Simulation summary

Crystal  Space group  Method  Magnetic moment per atom [μB per atom]
monoclinic ScTaO4  C2/m  DFT (r2SCAN)  0.00
tetragonal Ba6CdSn3Nb2O18  I4/m  DFT (r2SCAN)  0.00
tetragonal CuFeS2  P-4m2  r²SCAN+rVV10  0.00
Ta3Ge  I-4  r²SCAN+rVV10  0.00
monoclinic AgWO3(OH)·H2O  P21  DFT (r2SCAN)  0.00
CsCrH3  I4/mcm  r²SCAN+rVV10  0.00
orthorhombic Ra2BaI3F3  Pmmn  DFT (r2SCAN)  0.00
orthorhombic Rb2PdC2  Pnnm  r²SCAN+rVV10  0.00